First-principles data

When one Kr atom in hydrogen-free a-SiOC containing 9 at.% carbon (Si42C10O64 cell) (at the bottleneck of one simulation cell, within a ring of 7 Si and 7 O, centered 2.28 Å from the nearest atom of the unperturbed glass, shortest contact Kr···O 2.65 Å) is calculated with r²SCAN+rVV10 (remark: not checked against measurements; the glass is a bond-switching model), the permeation energy barrier ΔE_perm (top of the easiest pathway through the glass, with the free gas as zero) is 1.59 eV, the activation energy for diffusion, from the most stable site to the top of the easiest path through the glass is 1.91 eV and the zero-point energy correction to the permeation barrier is 0.02 eV. We ran scalar-relativistic r²SCAN on an isolated neutral Se–Re atom pair (lowest-energy electronic solution found, vs. two non-interacting atoms) (remark: not checked against measurements) and found that its interaction energy at a separation of 0.35 Å is 8728.1 eV, its interaction energy at a separation of 0.4 Å is 5957.7 eV, its interaction energy at a separation of 0.45 Å is 4200.1 eV, its interaction energy at a separation of 0.5 Å is 3012.4 eV, its interaction energy at a separation of 0.6 Å is 1573.7 eV and its interaction energy at a separation of 0.7 Å is 873.8 eV. We ran RPBE//rev-vdW-DF2 on HCO adsorbed on Mo(110) precovered with 1.7 PhEt per nm² (1.75 nm² cell, PhEt: ethylbenzene) (remark: the same calculation in rev-vdW-DF2 missed its lab check on clean surfaces; the search may have missed a lower arrangement of the layer) and found that its E_f [CH4(g)/H2O(g)/H2(g) reference] is 1.04 eV. When gaseous AlH(NMe3)⁻ (doublet, in loosely held pieces, anion of: hydrido(trimethylamine)aluminium) is calculated with ωB97X-D3(BJ) (remark: more diffuse functions might bind the anion more; the ion is at best metastable), the energy of zero-point vibrations is 3.419 eV. We ran r²SCAN with semicore states on a Ga atom (bonded to 5 O at 1.87 to 2.06 Å) in a-In–Ga–Zn–O with cation ratio In:Ga:Zn = 1:3:2 (quenched sample no. 3, free of defects) (remark: such values missed their lab check; a learned potential made the glass) and found that its ⁷¹Ga C_Q is -16.2 MHz. We ran ωB97M-V//ωB97X-D3(BJ) on the dissociation of SnClI3⁻ into SnClI2⁻ and I in the gas phase (remark: not checked against measurements) and found that its D(0 K) is 1.00 eV. We ran PBEsol ΔSCF on r²SCAN geometries on a H_i center in alpha-quartz silicon dioxide (P3_221, trigonal) (charge -1, atom: O with 2 Si at 1.58 to 1.75 Å, 3.3 Å from the defect) (remark: such values missed their lab check) and found that its O 1s core-level shift relative to the perfect crystal is -2.37 eV. When a Si_Al center in α-aluminium oxide (R-3c, rhombohedral) (charge 0, spin 1/2, about C3 symmetry, nucleus: Al with 6 O at 1.92 Å, 2.81 Å from the atom with the most spin) is calculated with HSE (remark: this charge is never the stable one; the isotropic part lacks core polarization), the aluminum-27 A-tensor principal value closest to zero is -8.32 MHz, the principal ²⁷Al hyperfine coupling of second-largest magnitude is -10.7 MHz and the aluminum-27 A-tensor principal value with the largest magnitude is -10.7 MHz. We ran ωB97M-V/SMD//B3LYP-D4 with no outer waters on the aqueous conversion of [Fe(C4H3O6)(H2O)3] (octahedral, sextet, ligand bound by 1 alcohol O and 2 carboxyl O, protonated at alcohol O) to [Fe(C4H3O6)(H2O)4] (octahedral, sextet, ligand bound by 1 alcohol O and 1 carboxyl O, protonated at alcohol O) (balanced by liquid water; ligand, in any protonation state: L-tartrate) (remark: not checked against measurements) and found that its Gibbs energy change under standard-state conditions at 25 °C is 19.0 kJ mol⁻¹. When V_O near the SiO2/Si3N4 interface (at a depth of 4.1 Å in amorphous SiO2 from interface 2, 2-fold coordinated by Si) is calculated with TASK (remark: one site in one model; includes a wider rearrangement of the stack; not converged with the cell's size; the same calculation in HSE06 missed its lab check), the defect level (-1/-2) above E_V of a-Si3N4 is 1.35 eV. When a freestanding [2-1-10]-oriented nanowire, 0.46 nm in diameter, of hexagonal vanadium disilicide (VSi2) (P6_222, hexagonal) (V2Si4 per period, 6 atoms in total) is calculated with r²SCAN (remark: magnetic here, unlike the bulk, perhaps spuriously; its moments gain little, and may vanish with more k-points), the broadened density of states at the Fermi level (E_F in the band gap) is 0.000 states/(eV atom). When the gas-phase reaction Al(CH3)3 + cyclo[OSiH2OSiH2OSiH2] → Al(OSiH2OSiH2OSiH2CH3)(CH3)2 (second reactant: a molecular model of a siloxane ring of three Si; surface modeled: silica) is calculated with ωB97X-D3(BJ), the Δ‡S at 298 K and 1 bar (singlet PES, referenced to separated reactants) is -180.6 J/(mol K) and the zero-point energy correction to the activation enthalpy from separated reactants (singlet pathway) is 9.5 kJ mol⁻¹. We ran r²SCAN on an O atom (neighbours Ga at 1.89 Å (which has 4 O), Zn at 1.99 Å (4 O), Ga at 2.10 Å (4 O), In at 2.25 Å (5 O); 2.25 Å from the defect) at an O vacancy (charge +1; the missing O was bonded to 1 In, 1 Ga and 2 Zn; nearest metals Ga at 1.8 Å, Zn at 2.0 Å, In at 2.3 Å, Zn at 2.6 Å and Ga at 3.5 Å) in low-density a-InGaZnO4 (ρ = 5.53 g/cm³) (remark: a learned potential made the glass; this form is never the stable one in HSE06) and found that its s-orbital spin population in the atom's PAW sphere is 0.007 electrons and its l = 1 projected spin population in the atom's PAW augmentation sphere is 0.039 electrons. We ran rev-vdW-DF2//r²SCAN+rVV10 on the reaction Zn* + 2 F* + CH3CN(g) → Zn vacancy + ZnF2(CH3CN)(g) at a top Zn atom (originally bonded to 4 F and 1 O) on F-terminated wurtzite ZnO(10-10) with 11.9 F/nm² (cell area 1.34 nm²) (remark: not checked against measurements; the surface is metastable, as it has a lower form) and found that its energy change of the overall reaction per etched atom is 1.66 eV. When H_i-H_i in monoclinic hafnium dioxide (P2_1/c, monoclinic) (spin-polarized, total moment 1 μB at charge state +1 and 0 μB at charge state 0, not the lowest-energy structure but a metastable one at charge state +1) is calculated with r²SCAN (remark: one charge is never the lowest (negative U); from an extrapolated curve; such values missed their lab check), the E(q = +1, R_eq of q = 0) − E(q = +1, R_eq of q = +1) is 1.86 eV. When hexagonal WRh3 (P6_3/mmc, hexagonal) is calculated with PBEsol + Boltzmann transport (remark: the same calculation in r2SCAN missed its lab check), the ρ_ph along the a axis at 295 K is 20.1 μΩ cm, the phonon-limited electrical resistivity along c at 295 K is 16.7 μΩ cm and the direction-averaged phonon-limited resistivity at 295 K is 18.9 μΩ cm.